Calculated properties

formula  space group  functional  result
Zr₆InBi intermetallic  #38  r²SCAN  mean Bader charge (Zr) 0.49 e; mean Bader charge (In) -1.40 e; mean Bader charge (Bi) -1.52 e
Ba₈Sr₆Ni intermetallic  #148  r²SCAN  states at the Fermi level per eV per atom of its element (Ba 5d) 0.81; states at the Fermi level per eV per atom of its element (Sr 4d) 0.64; states at the Fermi level per eV per atom of its element (Ni 3d) 0.096
La2CuZn5  Cmcm  r²SCAN  permittivity at 633 nm (ε1) -7.3; permittivity at 633 nm (ε2) 16
Zr3CoCu2  Cmmm  r²SCAN  mean Bader charge (Zr) 1.30 e; mean Bader charge (Co) -1.42 e; mean Bader charge (Cu) -1.24 e
ScZrSi  P-62m  r²SCAN  states at the Fermi level per eV per atom of its element (Sc 3d) 0.78; states at the Fermi level per eV per atom of its element (Zr 4d) 1.10; states at the Fermi level per eV per atom of its element (Si 3p) 0.14
Nb₅B₂S₂  #64  r²SCAN  interband ε2 (3 eV) 18; interband ε2 (5 eV) 11
lithium barium plutonium oxide LiBa₃Pu₂O₉  #8  r²SCAN  electron density of states mass 8.5 m_e; effective density of conduction states at 300 K 6.2e+20 per cm³; distance to the next conduction band of its spin 0.02 eV; distance to the conduction bottom of the other spin 0.35 eV; hole mass 12 m_e; hole density of states mass 7.6 m_e
yttrium hafnium platinum silicide YHfPt₄Si₂  #38  r²SCAN  nearest neighbours (Pt–Si) 2.41 Å; nearest neighbours (Hf–Si) 2.79 Å; nearest neighbours (Y–Si) 2.80 Å